Simulation summary

Crystal; System; Theory; Remark; Result
oxygen vacancy with incorporated sulfur near the interface between amorphous La2O3 and the amorphous SiO2 beneath it; 1.8 Å into the amorphous La2O3 from interface 1; HISS; "one site in one model; the defect moves or rebonds away from this site; a lower structure may be missing; the passivant doesn't stay bonded at the defect; includes a wider rearrangement of the stack; an unsure charge correction; its depth differs with its charge; not checked against measurements"; "binding energy of S relative to a free S atom (positive if bound), Fermi level at the VBM of amorphous La2O3 15.31 eV; Eb(S) at EF = midgap of a-La2O3 (vs. free S atom, Eb > 0 means bound) 4.61 eV"
As dangling bond (backed by one As, one Ga and one In) with added S near the interface of Al2O3 on As-terminated In0.5Ga0.5As(001); 0.9 Å into the In0.5Ga0.5As from interface 1, the upper As-terminated (001) face of In0.5Ga0.5As against Al2O3; HISS; "one site in one model; the carrier is trapped on other atoms nearby; the site was built around H, so may be tight; a lower structure may be missing; the passivant also bonds to other atoms; includes a wider rearrangement of the stack; not checked against measurements"; S binding energy at fixed charge state q = 0 (free-atom reference, positive = bound) 3.30 eV